compound & space group & method & remark & result \\
\hline
monoclinic Ca$_2$Fe$_3$O$_8$ & C2 & r2SCAN+U & - & total magnetic moment per atom 0.0 Bohr magnetons per atom \\
cubic VMnOsGe & F$\bar{4}$3m & DFT (r2SCAN) & - & compression modulus 274 GPa \\
trigonal Ba$_3$MnFe$_2$O$_9$ & P$\bar{3}$m1 & DFT (r2SCAN) & the magnetic order is undecided & largest site-resolved magnetic moment 3.83 μB; magnetic polarization J 0.38 T; magnitude of the spin polarisation P at the Fermi energy 44 %; E(lowest non-FM order) − E(FM) -33 meV per magnetic atom \\
Cr3Mn3Ga2C2 & R-3m & DFT (PBE) & - & calculated E$_g$ 0.0 eV \\
NaTlO2 & I41/amd & DFT (r2SCAN) & - & density ρ 8.02 g/cm3; decomposition energy ΔE$_d$ (compound minus competing phases) 13 meV/atom; cohesive energy 3.41 eV per atom \\
trigonal Fe$_2$SiO$_6$ & P312 & r2SCAN+U & - & total magnetic moment per atom 0.0 Bohr magnetons per atom \\
cubic NaBaAlH$_6$ & F$\bar{4}$3m & DFT (r2SCAN) & - & density ρ 2.61 g/cm3; decomposition energy ΔE$_d$ (compound minus competing phases) 38 meV/atom; cohesive energy 2.68 eV per atom \\
hexagonal Laves phase LuRe$_2$ & - & DFT (r2SCAN) & - & density ρ 16.92 g/cm3; cohesive energy 6.82 eV per atom; electronic DOS g(E$_F$) 0.68 per eV per atom \\